We ran r2SCAN+rVV10//rev-vdW-DF2 on CH<sub>3</sub>I(ads) → CH<sub>3</sub>(ads) + I(ads) on Al<sub>3</sub>Sc(111) with mixed Al/Sc termination (remark: the same calculation in rev-vdW-DF2 missed its lab check) and found that its activation barrier relative to the adsorbed reactant is 0.60 eV and its apparent activation barrier, referenced to the gas-phase reactant is -0.18 eV.